Computed values

DD-RSH-CAM run on Mg3HgZn4Te8 in P3m1, Cu substituting for Zn (site 1 of 4), 1 in 12 (remark: doubtful: the run may have ended in a false, metastable or unconverged electronic or spin state) finished: calculated widest gap near the Fermi level = 1.527 eV, calculated gap between filled and empty levels = 0.000 eV, net spin moment of the cell = 0.000 μB, largest spin moment on one atom = 0.041 μB
HSE06 run on Sr5CaO6 in C2/m, No. 12, Y on the Sr site (site 2 of 3), 5% Y doping finished: calculated widest gap near the Fermi level = 4.787 eV, calculated gap between filled and empty levels = 0.000 eV